{"formula": "CdCu₂SiSTe₃", "sg": "Cm", "xc": "DFT-PBEsol", "transverse speed of sound in a polycrystal [km/s]": 2.065, "elastic Debye temperature [K]": 236.1}
{"formula": "AgTi₂ZrN", "sg": "P4/mmm", "case": "[110] axis strained by +2%, remaining dimensions unchanged", "xc": "PET-OMAD-S (machine-learned potential)", "remark": "without LO-TO splitting", "top optical phonon [cm⁻¹]": 607}
{"formula": "InSc₂MgN", "sg": "P4/mmm", "xc": "rev-vdW-DF2", "density of states within about 0.2 eV of the Fermi level [states/eV per atom]": 0.215}
{"formula": "Pb2GeSn", "sg": "Pmm2", "xc": "PET-OMAD-S (machine-learned potential)", "energy of formation [eV per atom]": 0.21}
{"formula": "Ca2ZnSSe2", "sg": "Cmc21", "xc": "DFT-r2SCAN", "remark": "without LO-TO splitting", "top optical phonon [cm⁻¹]": 332}
{"formula": "MnNa₃H₆", "sg": "R3̄", "case": "(112̄0)-plane biaxial strain: -3.6%", "xc": "HSEsol", "net moment [μB per atom]": 0.20}
{"formula": "ordered SnCd₂Se₀.₅Te₂.₅", "sg": "P3m1", "case": "with the lattice vectors of Sn₂Ge₄SeTe₅", "xc": "DFT (LDA)", "remark": "doubtful", "density of states within about 0.4 eV of the Fermi level [states/eV per atom]": 0.279}
{"formula": "MgCd2HgS4", "sg": "P3m1", "xc": "DFT-PBEsol", "elastic constant C13 [GPa]": 44.07, "elastic constant C33 [GPa]": 90.60, "elastic constant C44 [GPa]": 14.86, "Poisson's ratio (Hill average)": 0.371, "longitudinal speed of sound in a polycrystal [km/s]": 4.087, "transverse speed of sound in a polycrystal [km/s]": 1.851}